First-principles data

La₅Pd₂Au₅ [C2/m, #12] by DFT (r2SCAN) → Au 5d PDOS per atom integrated over occupied states 9.6, occupied Au 5d band centre relative to EF -4.92 eV
SmTl [P4/mmm, #123] by DFT (r2SCAN) → bulk modulus 60 GPa
La₃PdGa₅O₁₄ [P321, #150] by DFT (r2SCAN) → K/μ 3.10, longitudinal sound velocity 5.82 km s⁻¹, sound velocity vT (shear mode) 2.76 km s⁻¹, Debye sound velocity vD 3.11 km s⁻¹, ΘD 392 K, lower limit of lattice thermal conductivity 1.1 W m-1 K-1
ScP₂Se₆ [R3, #146] by r²SCAN+rVV10 → logarithmic volume derivative of the magnetic moment 0.03, bulk modulus (K) 18.0 GPa
La2MnAu3Ge4 [P-4m2] by DFT (r2SCAN) → PDOS(EF) of lanthanum 5d orbitals per eV per atom of La 0.39, PDOS(EF) of lanthanum 4f orbitals per eV per atom of La 0.063, PDOS(EF) of manganese 3d orbitals per eV per atom of Mn 0.18, PDOS(EF) of gold 5d orbitals per eV per atom of Au 0.091, PDOS(EF) of germanium 4s orbitals per eV per atom of Ge 0.033, PDOS(EF) of germanium 4p orbitals per eV per atom of Ge 0.23
Sc₄Rh₂PdSn [R3̄m, #166] by DFT (r2SCAN) → mean atomic volume 18 Å3/atom
Ho₇FeI₁₂ [R3̄, #148] by r²SCAN+rVV10 → Ho 5d PDOS per atom integrated over occupied states 2.1, Fe 3d PDOS per atom integrated over occupied states 6.9, normalized first moment of the occupied Fe 3d projected density of states about the VBM -1.39 eV, I 5p PDOS per atom integrated over occupied states 5.3, normalized first moment of the occupied I 5p projected density of states about the VBM -4.34 eV
Hf2Fe3Ge [P63/mmc] by DFT (r2SCAN) → mean atomic volume 15 Å3/atom
Fe₃Al [Pm3̄n, #223] by DFT (r2SCAN) → unscreened Drude plasma energy 5.43 eV, lowest plasmon energy ħω_pl 19.14 eV, −Re(ε)/Im(ε) at a wavelength of 633 nm 0.32, solar absorptivity of the opaque material 35 %, visible light transmittance of a 10 nm film 22 %, mean imaginary dielectric constant ε₂ due to interband transitions at wavelengths of 800 to 2500 nm 33
V₂Fe [P3̄m1, #164] by DFT (r2SCAN) → site-resolved magnetic moment (Fe) 2.23 μ_B
ZrCo₃Al₂ [P4/mmm, #123] by DFT (r2SCAN) → colour parameter L* 76, CIELAB a* (+ red, − green) -1, CIE b* 4, chroma in the CIE L*a*b* colour space 4
Y2CoSi2 [C2/m] by DFT (r2SCAN) → mean atomic volume 19 Å3/atom